DFT results

## orthorhombic Ta3CsTeSe2S3 [Amm2]
r2SCAN results
heat of formation: -1.15 eV/atom

## LuHfTaO6 [P21/c], (001) surface
r2SCAN results
CBM depth below vacuum (semi-local functional): 2.66 eV
E_vac − E_VBM (semilocal DFT): 7.59 eV

## (10-1)-oriented monoclinic GaY5Te4 surface [C2/c]
r2SCAN results
remark: on (10−1), N next to Y, H to Ga and Y
r2SCAN activation energy for dissociation of adsorbed NH3: 0.95 eV
r2SCAN energy of NH3 fragments coadsorbed on neighboring sites: -1.16 eV
r²SCAN transition state energy for dissociative chemisorption of NH3: -0.12 eV

## (10-1)-oriented triclinic InMg11Se8S4 surface [P1]
r2SCAN results
specific surface energy: 0.65 J/m^2

## tetragonal GaZn4SbSe8 [P-4]
r2SCAN+rVV10 results
heat of formation: -0.58 eV/atom

## orthorhombic PbB4O7 (lead tetraborate) [Pmn21]
G0W0 with spin-orbit coupling results
calculated band gap: 6.13 eV

## tetragonal SnCdLi2Se4 [I-42m]
r2SCAN+rVV10 results
bulk modulus: 37 GPa

## orthorhombic ordered CsPt2Ge1.5Si0.5 [Cmcm]
RPBE results
remark: on (010)
RPBE electric double-layer capacitance: 11.1 μF/cm²
RPBE potential of zero charge U_PZC: -2.62 V